Computed values

At the LDA level, a 2D form of ZrVSb₂Cl₂ shows an avg. NN distance rNN of 2.568 Å, a z_max − z_min of the atomic positions of 4.065 Å, a cell parameter a of 3.186 Å, a cell parameter along the b axis of 5.521 Å and an average of the 3 shortest interatomic distances from the Sb site of 2.936 Å.

At the PBE level, GaNiO₃ (gallium nickel oxide) (R3̄, #148) (remark: not the ground state) shows a magnetic moment per atom of 0.00 μB per atom.

At the MACE-MPA-0 (machine-learned potential) level, Sn2Ge5C (P3m1) (remark: without LO-TO splitting) shows an ω_max(Γ) of 386 cm⁻¹.

At the r2SCAN level, zincblende Sn₀.₅Ge₀.₅ (pressurized to 4 GPa) shows a bulk modulus B0 of 73 GPa.